First-principles data

Formula	Symmetry	System	Functional	Result
ZnGa2TeSe3	P1	electrons	r2SCAN+SOC	highest power factor over relaxation time (300 K) 4.8 ×10¹⁰ W/(m K² s); highest power factor over relaxation time (600 K) 19 ×10¹⁰ W/(m K² s); highest power factor over relaxation time (900 K) 39 ×10¹⁰ W/(m K² s)
ordered Mg₀.₅Zn₀.₅MnO₃	R3	evaluated at temperature T = 300 K	r2SCAN+U	frequency below which heat is carried (50%) 69 cm-1; frequency below which heat is carried (90%) 213 cm-1